Computed values

[r²SCAN+rVV10] glassy GeSe, reaction Ge-Ge + H2 → Ge-H + H-Ge of one molecule with one Ge-Ge bond, encounter complex, one 2.55 Å Ge–Ge bond taken as typical, attacked Ge bonded to 2 Se and 2 Ge, leaving Ge to 3 Se and 1 Ge angled at 105°, 115°, 132° from the bond (remark: a learned potential made the glass): attacked-Ge Bader charge = 0.55 e, atoms-in-molecules (AIM) net charge of the leaving germanium = 0.76 e, Bader charge of the molecule's attacking hydrogen = -0.01 e, net Bader charge on the transferring H = -0.04 e